Computed values

Within PET-OMAD-S (machine-learned potential), GaAlPSb [No. 156] (ε_biax = +3% in the (0001) plane) is found to have an average volume per atom of 25.5 Å³/atom.